Calculated properties

We ran TASK on r²SCAN+rVV10 geometries on a short-circuited ZrN(111)/Al0.67Sc0.33N(0001)/ZrN(111) capacitor with a wurtzite film and N-terminated electrodes (single-domain film of 8 cation layers, zigzag-chain ordering of the minority cation, abrupt interfaces, rocksalt ZrN coherently strained to the film) (remark: the same calculation in HSE06 missed its lab check; an electrode reconstructed) and found that its electron barrier height for polarization directed away from the interface is 2.45 eV, its electron barrier height for polarization directed toward the interface is 1.59 eV, its Schottky barrier for holes Φ_Bp (P away from the contact) is 1.32 eV and its hole Schottky barrier height with polarization pointing toward the interface is 2.18 eV.

When a shorted FeCAP made of (001)-oriented Pca21 Hf0.5Zr0.5O2 and W(110) electrodes (8 cation planes thick, ordered alloy, bcc W strained to fit the film, abrupt single-domain model, polarization counted from cubic fluorite, with 1/2 O added and 1/2 H added for each outermost cation at its top interface, polarized away from the top interface) is calculated with PBEsol on r²SCAN+rVV10 geometries (remark: the same calculation in HSE06 missed its lab check), the electron barrier height for polarization directed away from the interface is 1.40 eV, the electron barrier height for polarization directed toward the interface is 1.60 eV, the Schottky barrier for holes Φ_Bp (P away from the contact) is 2.63 eV and the hole Schottky barrier height with polarization pointing toward the interface is 2.44 eV.

When a shorted capacitor of polar (Pca21) Hf0.5Zr0.5O2 (001) between Ti-ended TiN(111) electrodes (8 cation planes thick, ordered alloy, rock-salt TiN strained to fit the film, abrupt single-domain model, polarization counted from cubic fluorite, with 1 O removed for each outermost cation at its top interface, polarized away from the top interface) is calculated with HSE06 band edges on the r²SCAN+rVV10 line-up (remark: this method missed its lab check; the film became distorted at an interface), the electron barrier height for polarization directed away from the interface is 1.52 eV, the electron barrier height for polarization directed toward the interface is 0.94 eV, the Schottky barrier for holes Φ_Bp (P away from the contact) is 4.22 eV and the hole Schottky barrier height with polarization pointing toward the interface is 4.80 eV.

We ran RPBE on r²SCAN+rVV10 geometries on a short-circuited Pt(001)/BaTiO3(001)/Pt(001) capacitor with a tetragonal P4mm film (film of 16 cation planes, TiO2 (bottom) and BaO (top) terminations, fcc Pt electrodes coherently strained to the film, sharp interfaces, monodomain, spontaneously switched from P down to P up) (remark: the same calculation in HSE06 missed its lab check) and found that its electron barrier height for polarization directed away from the interface is 0.33 eV, its electron barrier height for polarization directed toward the interface is 0.90 eV, its Schottky barrier for holes Φ_Bp (P away from the contact) is 1.60 eV and its hole Schottky barrier height with polarization pointing toward the interface is 1.02 eV.